formula  space group  case  theory  phonon-limited basal-plane resistivity at 300 K [μΩ cm]  c-axis resistivity due to electron-phonon scattering at 300 K [μΩ cm]  electron-phonon coupling constant λ  electron mean free path at 300 K [nm]
Hf$_{2}$BSe MAX phase  -  on the lattice of Hf2CSe  r²SCAN  17.54  63.19  0.354  6.787
Ir5LiAl4  P4/mmm  on the lattice of Ir5ZnAl4  r²SCAN  3.006  4.019  0.136  47.58
Nb3Ta2Mo2  R-3m  -  r²SCAN  15.47  16.77  0.662  5.058
SrAg2Ge2  I4/mmm  on the lattice of SrNi2Ge2  GGA-PBEsol  7.840  5.377  0.192  21.60